At the r2SCAN+rVV10 level, the (001) surface plane of RbGd2CuSe4 [Cmcm] (terminated by half a layer of RbCuSe over Se) shows a moment within spheres of topmost atoms (Gd) of 6.98 μB.